Within DFT-HSE06, SrBiO5As (P-1, No. 2) is found to have a calculated minimum direct band gap of 4.58 eV, a calculated band gap with SOC of 4.28 eV and a calculated minimum direct band gap with spin-orbit coupling of 4.28 eV. Ag4CaCl6 (Cm, No. 8) was studied in DFT-HSE06, where its calculated minimum direct band gap equals 3.17 eV and its calculated band gap with SOC equals 3.13 eV. SnPaRb2Te4 (P2/m, No. 10) was studied in DFT-HSE06, where its calculated minimum direct band gap equals 1.44 eV. Within DFT-HSE06, Mg2SiS4 (I-42m, No. 121) is found to have a calculated minimum direct band gap of 5.05 eV and a calculated band gap with SOC of 4.77 eV.